DFT results

According to PBEsol, Zr_Sr in SrCuCrAs2 (I-4m2, #119) (1-in-5 replacement) has a substitution energy E_sub of 1.95 eV.